{"compound": "Al0.25Ga0.75P0.1875Sb0.8125/AlSb heterojunction on GaSb(001)", "method": "HSE06 + spin-orbit coupling", "conduction band discontinuity ΔEc (positive if higher in AlSb) [eV]": 0.375, "valence band discontinuity ΔEv (positive if higher in Al0.25Ga0.75P0.1875Sb0.8125) [eV]": 0.282, "calculated Eg(Al0.25Ga0.75P0.1875Sb0.8125) [eV]": 0.799, "calculated Eg(AlSb) [eV]": 1.456}
{"compound": "ZnS0.5625Se0.125Te0.3125/ZnSe heterojunction on GaAs(001)", "method": "HSE06 + spin-orbit coupling", "conduction band discontinuity ΔEc (positive if higher in ZnSe) [eV]": -0.127, "valence band discontinuity ΔEv (positive if higher in ZnS0.5625Se0.125Te0.3125) [eV]": 0.365, "calculated Eg(ZnS0.5625Se0.125Te0.3125) [eV]": 2.080, "calculated Eg(ZnSe) [eV]": 2.318}
{"compound": "LaScO3/CaZr0.5Hf0.5O3 heterojunction on LaScO3(001)", "method": "a dielectric-dependent hybrid + spin-orbit coupling", "remark": "this method failed a lab check: barrier for electrons", "conduction band discontinuity ΔEc (positive if higher in CaZr0.5Hf0.5O3) [eV]": -0.349}
{"compound": "Ge/Si0.25Ge0.65625Sn0.09375 on Ge(001)", "method": "HSE06 + spin-orbit coupling", "conduction band discontinuity ΔEc (positive if higher in Si0.25Ge0.65625Sn0.09375) [eV]": 0.048, "valence band discontinuity ΔEv (positive if higher in Ge) [eV]": 0.027, "calculated Eg(Ge) [eV]": 0.716, "calculated Eg(Si0.25Ge0.65625Sn0.09375) [eV]": 0.791}
{"compound": "BaHf0.75Ti0.25O3/Ba0.5Pb0.5SnO3 heterojunction on Ba0.5Pb0.5SnO3(001)", "method": "a dielectric-dependent hybrid + spin-orbit coupling", "remark": "this method failed a lab check: barrier for electrons", "conduction band discontinuity ΔEc (positive if higher in Ba0.5Pb0.5SnO3) [eV]": -1.402}
{"compound": "InAlSb (In fraction 0.25)/InAs heterojunction on InAs(001)", "method": "HSE06 + spin-orbit coupling", "conduction band discontinuity ΔEc (positive if higher in InAs) [eV]": -1.352, "valence band discontinuity ΔEv (positive if higher in In0.25Al0.75Sb) [eV]": 0.426, "calculated Eg(In0.25Al0.75Sb) [eV]": 1.226, "calculated Eg(InAs) [eV]": 0.300}
{"compound": "In0.0625Al0.9375As0.5625P0.4375/GaAsP (P fraction 0.5625) heterojunction on GaAs0.5P0.5(001)", "method": "HSE06 + spin-orbit coupling", "conduction band discontinuity ΔEc (positive if higher in GaAs0.4375P0.5625) [eV]": 0.472, "valence band discontinuity ΔEv (positive if higher in In0.0625Al0.9375As0.5625P0.4375) [eV]": -0.427, "calculated Eg(In0.0625Al0.9375As0.5625P0.4375) [eV]": 1.948, "calculated Eg(GaAs0.4375P0.5625) [eV]": 1.994}
{"compound": "InAlP (In fraction 0.9375)/In0.75Al0.25As0.75P0.25 heterojunction on GaAs0.4375Sb0.5625(110)", "method": "HSE06 + spin-orbit coupling", "conduction band discontinuity ΔEc (positive if higher in In0.75Al0.25As0.75P0.25) [eV]": -0.036, "valence band discontinuity ΔEv (positive if higher in In0.9375Al0.0625P) [eV]": -0.259, "calculated Eg(In0.9375Al0.0625P) [eV]": 1.407, "calculated Eg(In0.75Al0.25As0.75P0.25) [eV]": 1.112}
{"compound": "In0.875Ga0.125As0.5Sb0.5/In0.25Al0.5Ga0.25Sb on In0.1875Al0.8125Sb(001)", "method": "HSE06 + spin-orbit coupling", "conduction band discontinuity ΔEc (positive if higher in In0.25Al0.5Ga0.25Sb) [eV]": 0.957, "valence band discontinuity ΔEv (positive if higher in In0.875Ga0.125As0.5Sb0.5) [eV]": -0.008, "calculated Eg(In0.875Ga0.125As0.5Sb0.5) [eV]": 0.108, "calculated Eg(In0.25Al0.5Ga0.25Sb) [eV]": 1.057}
{"compound": "ZnO/Mg0.125Cd0.0625Zn0.8125O heterojunction on ZnO(0001)", "method": "HSE06 + spin-orbit coupling", "conduction band discontinuity ΔEc (positive if higher in Mg0.125Cd0.0625Zn0.8125O) [eV]": 0.000, "calculated Eg(ZnO) [eV]": 2.472, "calculated Eg(Mg0.125Cd0.0625Zn0.8125O) [eV]": 2.533}
{"compound": "GaAsSb (Sb fraction 0.5625)/InAlAs (In fraction 0.5625) heterojunction on InP(110)", "method": "HSE06 + spin-orbit coupling", "conduction band discontinuity ΔEc (positive if higher in In0.5625Al0.4375As) [eV]": -0.078, "valence band discontinuity ΔEv (positive if higher in GaAs0.4375Sb0.5625) [eV]": 0.682, "calculated Eg(GaAs0.4375Sb0.5625) [eV]": 0.695, "calculated Eg(In0.5625Al0.4375As) [eV]": 1.299}
{"compound": "Ge/In0.125Ga0.875As0.5625P0.4375 heterojunction on GaAs(110)", "method": "HSE06 + spin-orbit coupling", "remark": "this method failed a lab check: barrier for electrons", "conduction band discontinuity ΔEc (positive if higher in In0.125Ga0.875As0.5625P0.4375) [eV]": 0.093}
{"compound": "PbZrO3/SrSn0.75Ti0.25O3 on SrHfO3(001)", "method": "a dielectric-dependent hybrid + spin-orbit coupling", "remark": "this method failed a lab check: barrier for electrons", "conduction band discontinuity ΔEc (positive if higher in SrSn0.75Ti0.25O3) [eV]": 0.171}
{"compound": "CdMgSe (Cd fraction 0.5)/InP heterojunction on InP(110)", "method": "HSE06 + spin-orbit coupling", "remark": "this method failed a lab check: barrier for electrons", "conduction band discontinuity ΔEc (positive if higher in InP) [eV]": -0.177}
{"compound": "LaGaO3/KTa0.5Nb0.5O3 heterojunction on K0.5Ag0.5NbO3(001)", "method": "a dielectric-dependent hybrid + spin-orbit coupling", "remark": "this method failed a lab check: barrier for electrons", "conduction band discontinuity ΔEc (positive if higher in KTa0.5Nb0.5O3) [eV]": -2.219}
{"compound": "HgMgS (Hg fraction 0.6875)/Zn0.8125Mg0.1875S0.4375Te0.5625 heterojunction on MgS0.875Te0.125(001)", "method": "HSE06 + spin-orbit coupling", "conduction band discontinuity ΔEc (positive if higher in Zn0.8125Mg0.1875S0.4375Te0.5625) [eV]": 1.414, "valence band discontinuity ΔEv (positive if higher in Hg0.6875Mg0.3125S) [eV]": -0.690, "calculated Eg(Hg0.6875Mg0.3125S) [eV]": 1.320, "calculated Eg(Zn0.8125Mg0.1875S0.4375Te0.5625) [eV]": 2.044}
{"compound": "Hg0.0625Zn0.9375S0.4375Se0.5625/AlGaAs (Al fraction 0.375) heterojunction on Ge(110)", "method": "HSE06 + spin-orbit coupling", "remark": "this method failed a lab check: barrier for electrons", "conduction band discontinuity ΔEc (positive if higher in Al0.375Ga0.625As) [eV]": 0.498}
{"compound": "AlP/Al0.125Ga0.875As on AlP(001)", "method": "HSE06 + spin-orbit coupling", "conduction band discontinuity ΔEc (positive if higher in Al0.125Ga0.875As) [eV]": 0.580, "valence band discontinuity ΔEv (positive if higher in AlP) [eV]": -1.248, "calculated Eg(AlP) [eV]": 2.250, "calculated Eg(Al0.125Ga0.875As) [eV]": 1.582}
{"compound": "Al0.125Ga0.875As0.5P0.5/GaP heterojunction on GaP(110)", "method": "HSE06 + spin-orbit coupling", "conduction band discontinuity ΔEc (positive if higher in GaP) [eV]": 0.187, "valence band discontinuity ΔEv (positive if higher in Al0.125Ga0.875As0.5P0.5) [eV]": 0.349, "calculated Eg(Al0.125Ga0.875As0.5P0.5) [eV]": 1.683, "calculated Eg(GaP) [eV]": 2.218}
{"compound": "HgMgSe (Hg fraction 0.6875)/ZnTe heterojunction on CdSe(001)", "method": "HSE06 + spin-orbit coupling", "conduction band discontinuity ΔEc (positive if higher in ZnTe) [eV]": 1.736, "valence band discontinuity ΔEv (positive if higher in Hg0.6875Mg0.3125Se) [eV]": -0.488, "calculated Eg(Hg0.6875Mg0.3125Se) [eV]": 0.703, "calculated Eg(ZnTe) [eV]": 1.951}
{"compound": "InGaAs (In fraction 0.875)/InAsP (P fraction 0.9375) heterojunction on InP(001)", "method": "HSE06 + spin-orbit coupling", "conduction band discontinuity ΔEc (positive if higher in InAs0.0625P0.9375) [eV]": 0.432, "valence band discontinuity ΔEv (positive if higher in In0.875Ga0.125As) [eV]": 0.508, "calculated Eg(In0.875Ga0.125As) [eV]": 0.369, "calculated Eg(InAs0.0625P0.9375) [eV]": 1.309}
{"compound": "In0.125Al0.25Ga0.625As0.25P0.25Sb0.5/Hg0.25Zn0.375Mg0.375S0.4375Se0.5625 on InP(110)", "method": "HSE06 + spin-orbit coupling", "remark": "this method failed a lab check: barrier for electrons", "conduction band discontinuity ΔEc (positive if higher in Hg0.25Zn0.375Mg0.375S0.4375Se0.5625) [eV]": -0.562}
{"compound": "InAsP (P fraction 0.9375)/In0.8125Al0.1875As0.25P0.75 heterojunction on InP(001)", "method": "HSE06 + spin-orbit coupling", "conduction band discontinuity ΔEc (positive if higher in In0.8125Al0.1875As0.25P0.75) [eV]": 0.158, "valence band discontinuity ΔEv (positive if higher in InAs0.0625P0.9375) [eV]": -0.004, "calculated Eg(InAs0.0625P0.9375) [eV]": 1.309, "calculated Eg(In0.8125Al0.1875As0.25P0.75) [eV]": 1.464}
{"compound": "SrHfO3/PbZr0.75Hf0.25O3 on PbZr0.75Hf0.25O3(001)", "method": "a dielectric-dependent hybrid + spin-orbit coupling", "remark": "this method failed a lab check: barrier for electrons", "conduction band discontinuity ΔEc (positive if higher in PbZr0.75Hf0.25O3) [eV]": -1.653}